Simulation summary

Compound; Symmetry; Case; Theory; Remark; Result
diamond cubic Si; Fd-3m; Zn on Si's site next to interstitial C, net spin 1 μB at charge -1 and 0 μB at charge -2, in a metastable form at charge -1; DD-r2SCAN + one-dimensional multiphonon theory with HSE06 coupling; "the same atoms are lower as another defect; such values missed their lab check badly, and real capture can be far faster"; direct multiphonon-emission cross section for conduction-band electron capture at 300 K, q = -1 1.6e-16 cm²
reaction Si₂H₆* → 2 SiH₃* on Co/Si-terminated CoSi(100) precovered with 3.4 CH₂CHCH₂ per nm²; -; A = 1.17 nm²; harmonic transition-state theory on r2SCAN+rVV10//rev-vdW-DF2; "the same calculation in rev-vdW-DF2 missed its lab check on clean surfaces' barriers; the layer rearranges into a higher form than its reference, and a lower one may exist; only an estimate, as no saddle converged; the slab's lower magnetic state isn't used"; "log10 kb (s⁻¹ per site, unit coverages) at 300 °C 1.9; log10 γ (reaction probability per gas-phase collision with the surface, no blocking by the layer, 300 °C) 0.0"
amorphous SiO₂ surface with 4.1 OH groups per nm²; -; "band of the Si-O stretch of OH bonded to Si (mixed with the bend of OH bonded to Si; motion of the slab's own bonds; the lower in wavenumber of 2 such; one mode per cell) at the reacting site before the step O-H* + (O)2MoCl3* → (O)3MoCl2* + HCl (earlier: MoCl5 binds at O-H and loses Cl as HCl, then the grafted group loses Cl as HCl to another O-H), simulation cell of 1.5 nm²"; rev-vdW-DF2; "not checked against measurements; one small patch, and a learned potential made the glass"; surface-normal component of the infrared intensity per cell 4.4 km/mol
amorphous In-Ga-Zn oxide (In:Ga:Zn = 2:1:1); -; "In atom (bonded to 5 O; 2.14 Å from the defect) at an O vacancy (charge +2; the missing O was bonded to 2 In, 1 Ga and 1 Zn; nearest metals In at 2.1 Å, Ga at 2.4 Å, In at 2.7 Å, Zn at 2.7 Å and In at 3.5 Å)"; r²SCAN; "not checked against measurements; a learned potential made the glass; without the cell's charged background, about 0.2 eV higher per unit of positive charge; with the core hole its sign may differ"; "initial-state In 1s binding energy relative to the average for indium in the defect-free film 0.34 eV; initial-state In 1s core-level binding energy shift relative to the same atom in the defect-free structure 0.24 eV"
Al₂O₃(1-102) (α phase, hydroxylated, terminal OH: 4.1 nm⁻², bridging OH: 4.1 nm⁻²); -; "C atom (in C5H7O2; bonded to H and 2 C) of reacted acetylacetone (enol) (split into C5H7O2 (on Al) and H (on O)), surface coverage 0.82 nm⁻²"; PBEsol ΔSCF on r2SCAN+rVV10 geometries; "not checked against measurements; other products may be lower"; C 1s BE shift (ref. C bound to H and 2 C in Hacac vapor) -0.66 eV
monoclinic ZrO₂(-111) hydroxylated to 4.5 bridged OH groups/nm²; -; "O atom (bonded to H and S; donating an H bond to O) of intact adsorbed MeSO3H, surface coverage 0.75 nm⁻²"; PBEsol ΔSCF on r2SCAN+rVV10 geometries; "not checked against measurements; at best metastable, as a reacted form is lower; a bond of the surface opens"; core-level O 1s binding-energy shift (relative to O bonded to H and S in gaseous MeSO3H) -2.46 eV
α-AlF₃(01-12) at the pentacoordinated surface site; -; ligand transfer F* + Sn(acac)2 → acac* + SnF(acac), which hands acac to a top Al atom (originally bonded to 5 F), cell area 1.92 nm²; HSE06-D3(BJ)//r2SCAN+rVV10; not checked against measurements; "most strongly bound state energy found, relative to the isolated reactants -4.11 eV; ΔE (most strongly bound state found → separated products) 2.64 eV"
gaseous TeH(NHtBu)⁺; -; doublet, cation of: (tert-butylamido)hydridotellurium; ωB97X-D3(BJ); the ion is at best metastable; ZPVE 3.971 eV
amorphous mixed oxide of indium, gallium and zinc in the atomic proportions 3:1:1; -; O atom (of those within 4 Å) whose 1s level changes most at an O vacancy (charge +2); r²SCAN; "such values missed their lab check; a learned potential made the glass; some sites aren't minima in HSE06; some sites include a lasting rearrangement of the glass"; "34-site mean of the magnitude of C_Q = eQV_zz/h for O-17 3.56 MHz; minimum absolute nuclear quadrupole coupling constant C_Q of oxygen-17 among 34 sites 1.25 MHz; max abs(C_Q) of ¹⁷O over 34 sites 6.85 MHz; standard deviation (1σ) of the magnitude of the ¹⁷O quadrupolar coupling constant C_Q over 34 sites 1.45 MHz; magnitude of the ¹⁷O quadrupole coupling constant C_Q (e²qQ/h), mean of 5 sites bonded to 2 In, 1 Ga and 1 Zn 2.99 MHz"
a-In-Zn-O (cation ratio In:Zn = 5:1); -; "In atom (bonded to 5 O and 1 H; to 6 O without the defect; 2.06 Å from the defect) at an O vacancy with one H 3.4 Å away (charge -1; as H on metal; the missing O was bonded to 3 In and 1 Zn; the metals nearest to the vacant site are In at 1.7 Å, In at 2.0 Å, In at 2.4 Å, In at 2.5 Å and Zn at 3.7 Å)"; HSE06 on r2SCAN geometries; "such values missed their lab check, which had only other elements; a learned potential made the glass; the structure isn't a minimum in HSE06; it may ionize in a larger cell; metals trap two of the electrons, and in HSE06 such forms are almost never as stable as charge +1; the sign means little, as η is near 1"; nuclear quadrupole interaction constant C_Q(¹¹⁵In) -255 MHz
a-In-Ga-O (cation ratio In:Ga = 1:5); -; O atom (bonded to 3 Ga at 1.81 to 2.01 Å), quenched sample no. 8, free of defects; LAK on r2SCAN geometries; "such values missed their lab check; a learned potential made the glass"; ¹⁷O QCC (C_Q) 4.91 MHz
ferroelectric orthorhombic hafnium oxide; -; nitrogen substitutional on oxygen paired with a silicon substitutional on hafnium, charge 0, spin 1/2, on the O site with 3 Hf at a mean 2.10 Å, about C1 symmetry, nucleus: Hf with 6 O at 2.10 to 2.22 Å and 1 N at 2.24 Å, 2.24 Å from the atom with the most spin; HSE; "this charge is never the stable one; the electron may be partly the host's own; the isotropic part lacks core polarization"; "¹⁷⁷Hf principal hyperfine coupling constant (smallest in magnitude) -20.4 MHz; principal component of A(¹⁷⁷Hf) with the second-largest magnitude -21.1 MHz; largest-magnitude principal value of the ¹⁷⁷Hf hyperfine tensor -22.8 MHz"
trivalent Si center back-bonded to two Si atoms and one O atom near the Si(001)/HfO₂ interface; -; 0.4 Å into the Si from interface 1, the upper (001) face of Si against HfO2, total charge 0, reaction: Si• + NH3 → Si-NH2 + H; r²SCAN; "one path at one site in one model; the bonds that change differ from those named; the released atom ends up bonded, not free; the products have a lower arrangement; not checked against measurements"; reverse barrier 0.45 eV
rutile tin dioxide; -; copper substitutional on tin, charge 0, spin 3/2, about C2v symmetry, nucleus: Sn with 6 O at 2.02 to 2.22 Å, 3.92 Å from the atom with the most spin, mean of 2 alike; DD-PBE0 on HSE06 geometries; "the ground state is unsure; the isotropic part lacks core polarization"; "isotropic ¹¹⁹Sn hyperfine coupling constant A_iso 41.4 MHz; anisotropic ¹¹⁹Sn hyperfine coupling constant b (A∥ = a + 2b) 1.56 MHz"
N₂O* dissociation to NO* + N* on CH₂CHCH₂/Ru(0001) with 2.9 CH₂CHCH₂ species/nm²; -; A = 1.02 nm²; harmonic transition-state theory on RPBE//rev-vdW-DF2; -; "log10 k_fwd (s⁻¹) at 200 °C 12.1; log10 k_fwd (s⁻¹) at 300 °C 12.2; log10 k_fwd (s⁻¹) at 400 °C 12.3; log10 kb (s⁻¹ per site, unit coverages) at 300 °C -5.0; log10 γ (reaction probability per gas-phase collision with the surface, no blocking by the layer, 300 °C) -2.3"
cubic cobalt disilicide (CoSi₂); Fm-3m, cubic; lanthanum diffusion via vacancies, on the Si sublattice, in a pair with one Si vacancy; r²SCAN; "this method missed its lab check; a structure wasn't relaxed in its final electronic state; an upper bound"; diffusion activation energy at constant vacancy concentration -0.39 eV
diffusion of the pair of substitutional Al and a vacancy on Ni sites along the (011) twin boundary in MnP-type NiSi; -; -; RPBE; not checked against measurements; defect segregation energy with respect to bulk NiSi (negative = bound) -0.62 eV
bond scission in SiH₂Br₂* yielding SiHBr₂* + H* on Si-terminated HfSi(210) (axes chosen so that b < c < a); -; -; harmonic transition-state theory on RPBE//rev-vdW-DF2; it probably has a faster way to split; "log10 k_fwd (s⁻¹) at 200 °C 10.2; log10 k_fwd (s⁻¹) at 300 °C 10.7; log10 k_fwd (s⁻¹) at 400 °C 11.0; log10 kb (s⁻¹ per site, unit coverages) at 300 °C 9.1; log10 of the probability of reaction per surface impingement from the gas at 300 °C 0.0"
CH₃OH adsorbed on N(CH₃)₂-precovered Mo(321) with 3.6 N(CH₃)₂ per nm²; -; A = 1.11 nm²; rev-vdW-DF2; -; "shortest O–Mo bond length between adsorbate and surface 2.40 Å; maximum C-H bond length within the adsorbate 1.11 Å; r(C–O) within the adsorbate 1.44 Å; r(O–H) within the adsorbate 0.99 Å"
NH₂/H-terminated AlN(10-10) (one NH₂ per surface Al, one H per surface N); -; reaction N-H* + Ti(OiPr)4 → N-Ti(OiPr)3* + iPrOH (first ligand exchange), simulation cell of area 0.93 nm²; rev-vdW-DF2//r2SCAN+rVV10; r2SCAN+rVV10 missed its lab check on barriers; overall Ea (max. rise from any state to a later state, incl. desorption) 1.18 eV
low-density a-InGaZnO₄ model with ρ = 5.53 g·cm⁻³; -; "Zn atom (bonded to 4 O; 3.84 Å from the defect) at interstitial H (charge +1; as a hydroxyl; nearest metals Zn at 2.4 Å, Ga at 2.7 Å, Zn at 2.8 Å, Ga at 2.8 Å and Zn at 2.9 Å)"; r²SCAN; "not checked against measurements; a learned potential made the glass; without the cell's charged background, about 0.2 eV higher per unit of positive charge; with the core hole its sign may differ"; "initial-state Zn 1s binding energy relative to the average for zinc in the defect-free film 0.40 eV; initial-state Zn 1s core-level binding energy shift relative to the same atom in the defect-free structure -0.04 eV"
second transition state in the aqueous cleavage of the Si-O bond of Si(C(CH3)3)(OH)2-OSiH3 (a cluster model of a low-k film or a silane's monolayer) by HF with H3O⁺; -; "3 further explicit waters, etchant at 1 mol/L, its parts already together, associative path; at this point: H transfer"; B3LYP-D4/C-PCM; -; "Si–O(leaving group) distance 1.826 Å; magnitude of the unstable-mode frequency 324 cm-1"
c-indium oxide; -; aluminum substitutional on indium paired with a gallium substitutional on indium, charge +1, spin 1/2, on the In site with 6 O at a mean 2.18 Å and the In site with 6 O at a mean 2.19 Å, about C1 symmetry, nucleus: In with 6 O at 2.09 to 2.36 Å, 4.77 Å from the atom with the most spin; DD-PBE0 on HSE06 geometries; -; "¹¹⁵In nuclear quadrupole coupling constant -216 MHz; atomic spin population (Voronoi partitioning) 0.001 electrons"
interstitial H near the interface of HfSiO4 on Si(001); -; 0.2 Å into the amorphous HfSiO4 from interface 1, the upper (001) face of Si against HfSiO4, bonded to 1 Si at charge +1, bonded to 1 Si at charge -1; HSE; "one site in one model; one charge is only metastable; its rebonding leaves an atom further out short of a bond; not converged with the cell's size; this method missed its lab check; includes rebonding"; "E − Ev of Si for the vertical 0 → +1 transition 0.00 eV; ionic relaxation energy in charge state +1 after a vertical transition from charge state 0 2.02 eV; configuration coordinate displacement ΔQ for the +1/0 transition 16.3 amu^½ Å"